Compound	Symmetry	System	Method	Remark	Smallest-magnitude principal value of the ¹⁷⁷Hf hyperfine tensor [MHz]	¹⁷⁷Hf HFC principal value Aii (second largest in magnitude) [MHz]	¹⁷⁷Hf A-tensor eigenvalue of largest magnitude [MHz]
monoclinic HfO2	P2_1/c, no. 14	(N_i–Ti_Hf) defect complex, charge +2, spin 1/2, about C1 symmetry, nucleus: Hf with 7 O at 2.06 to 2.28 Å and 1 N at 2.43 Å, 2.43 Å from the atom with the most spin	DFT-HSE06	the isotropic part lacks core polarization	-6.77	-6.99	-8.65